Calculated properties

MgHfP2 [R-3m]; r2SCAN; spectral extent of optical hyperbolicity: 0.00 eV; absorptive part ε_2 of the interband dielectric function averaged from 800 to 2500 nm: 2.8
CaMg4Ir [Pmma]; r2SCAN; spectral extent of optical hyperbolicity: 0.00 eV; absorptive part ε_2 of the interband dielectric function averaged from 800 to 2500 nm: 43
Ta5 Ti1 [P2₁/m]; r2SCAN; spectral extent of optical hyperbolicity: 0.00 eV; absorptive part ε_2 of the interband dielectric function averaged from 800 to 2500 nm: 32
La1 Mg6 Zn4 [P-6m2]; r2SCAN; spectral extent of optical hyperbolicity: 0.00 eV; absorptive part ε_2 of the interband dielectric function averaged from 800 to 2500 nm: 52